Calculated properties

According to HSE06-D3(BJ)//r2SCAN+rVV10, the reaction Hf* + 4 F* + 2 HNMe2(g) → Hf vacancy + HfF2(NMe2)2(g) + 2 HF(g) at a top Hf atom (originally bonded to 6 F) on (-111)-oriented HfF4 surface (1.78 nm² supercell) (remark: r2SCAN+rVV10 missed its lab check on which materials etch) has an overall reaction energy per atom removed of 4.93 eV.